Formula; Space group; System; Method; Remark; Principal ¹²⁵Te hyperfine value (smallest in size) [MHz]; Principal ¹²⁵Te hyperfine value (middle in size) [MHz]; Principal ¹²⁵Te hyperfine value (largest in size) [MHz]
zincblende gallium(III) phosphide; F4̄3m; Vac_Ga–Te_P center, charge +1, spin 3/2, about C3v symmetry, nucleus: Te with 3 Ga at 2.68 Å, part of the defect, 3.52 Å from the atom with the most spin; HSE06 hybrid DFT; "the ground state is unsure; the isotropic part lacks core polarization; in a test radical the isotropic part was over 25% off the all-electron value"; -578; -578; -730